Calculations on high quartz (silicon(IV) oxide) with GGA-PBE (remark: doubtful: it includes the strain energy of another functional's geometry) yield an E − E(P3221) of 1.59 meV per atom.
With PBE+D3(BJ), we obtain for aluminium orthophosphate [P21, #4] (remark: doubtful: it includes the strain energy of another functional's geometry) an E − E(P3221) of 23.34 meV per atom.